DFT results

formula & case & theory & remark & result \\
\hline
otherwise H-covered Si(001) with a (2×1) reconstruction & reaction SiH4(g) → SiH3* + H* (dissociative adsorption) at neighbouring atoms of two dimers in one row (bare Si and bare Si), lateral cell area of 2.36 nm² & transition-state theory on r2SCAN+rVV10 & this method missed its lab check on barriers; the saddle may be that of another motion & log10 of the number of barrier crossings per second per free site from the gas at 1 Torr, 400 °C 3.5; log10 of the number of barrier crossings per second per free site from the gas at 1 Torr, 600 °C 3.6; log10 of the number of barrier crossings per second per free site from the gas at 1 Torr, 800 °C 3.6; log10 of the number of barrier crossings per second per free site from the gas at 1 Torr, 1000 °C 3.7; log10 of the rate coefficient in s⁻¹ for crossing the barrier out of the adsorbed state at 400 °C 10.5 \\
Si0.5Ge0.5(100)-(2×1), with one F on each dimer atom & etch step (*Si)2GeF2 + HF(g) → (*Si)GeF3 + *SiH (HF breaking the Ge-Si back bond; once the site has reacted with 1 F2), at a site where one Ge atom starts bonded to F at 1.72, F at 1.77, Si at 2.39, Si at 2.40 Å, 1.22 nm² cell & transition-state theory on ωB97M-V//r2SCAN+rVV10 with a CCSD(T) cluster correction & r2SCAN+rVV10 missed its lab check on barriers; one random arrangement of the alloy & common logarithm of the reaction frequency per free site in s⁻¹ at 25 °C, gas supplied at 1 Torr -26.6; common logarithm of the reaction frequency per free site in s⁻¹ at 250 °C, gas supplied at 1 Torr -14.0; common logarithm of the reaction frequency per free site in s⁻¹ at 600 °C, gas supplied at 1 Torr -7.1; log10 of the unimolecular rate constant in s⁻¹ at 25 °C, adsorbed state to transition state -24.4; log10 of the unimolecular rate constant in s⁻¹ at 250 °C, adsorbed state to transition state -8.5; log10 of the unimolecular rate constant in s⁻¹ at 600 °C, adsorbed state to transition state 0.0 \\
α-cristobalite SiO2(101) with 4.9 single silanols per nm² & reaction O-HfI3* + H2S → O-HfI2(SH)* + HI (co-reactant's ligand exchange; following O-H* + HfI4 → O-HfI3* + HI; the grafted Hf is bonded to one O and one OH of the surface), 1.63 nm² cell & transition-state theory on HSE06-D3(BJ)//r2SCAN+rVV10 & r2SCAN+rVV10 missed its lab check on barriers; the products lie above the transition state & log10 of the number of barrier crossings per second per free site from the gas at 1 Torr, 100 °C -3.7; log10 of the number of barrier crossings per second per free site from the gas at 1 Torr, 200 °C -2.6; log10 of the number of barrier crossings per second per free site from the gas at 1 Torr, 300 °C -2.0; log10 of the number of barrier crossings per second per free site from the gas at 1 Torr, 400 °C -1.5; log10 of the rate coefficient in s⁻¹ for crossing the barrier out of the adsorbed state at 100 °C -1.1; log10 of the rate coefficient in s⁻¹ for crossing the barrier out of the adsorbed state at 200 °C 1.5 \\